Calculated properties

DFT (r2SCAN) run on Ta4Al4Si2C9 in P-3m1 finished: net spin moment = 0.00 μ_B/atom